When Bi replacing Ta (next to 4 S and 2 Se) in MoS6Se2Ta3 in Imm2 (1 out of 6) is calculated with r²SCAN (remark: doubtful: it includes the strain energy of another functional's geometry), the substitution energy E_sub is 5.26 eV.